DFT results

We ran r2SCAN + spin-orbit coupling on WErC₂ in Pnma (remark: The undoped crystal's own electrons and holes change the coefficient by 10 μV/K or more up to 10²¹ per cm³ at 300 K, up to 10²¹ at 600 K and up to 10²¹ at 900 K, and the second set's often at heavier doping and lower temperature too. Those values, of which some even have their sign reversed, hang on the overlap, and on giving electrons and holes the same relaxation time. r2SCAN can close a real gap) and found that its electrical conductivity per relaxation time σ/τ of the undoped material at 300 K is 200 ×10¹⁸ per Ω m s, its electrical conductivity per relaxation time σ/τ of the undoped material at 600 K is 200 ×10¹⁸ per Ω m s and its electrical conductivity per relaxation time σ/τ of the undoped material at 900 K is 200 ×10¹⁸ per Ω m s. We ran HSE06 + spin-orbit coupling on silver bismuth sulfide in R3̄m and found that its σaa/τ at zero doping and T = 600 K is 0.026 ×10¹⁸ per Ω m s, its σaa/τ at zero doping and T = 900 K is 0.42 ×10¹⁸ per Ω m s, its undoped conductivity σ along lattice vector c divided by scattering time τ at 600 K is 0.010 ×10¹⁸ per Ω m s and its undoped conductivity σ along lattice vector c divided by scattering time τ at 900 K is 0.17 ×10¹⁸ per Ω m s.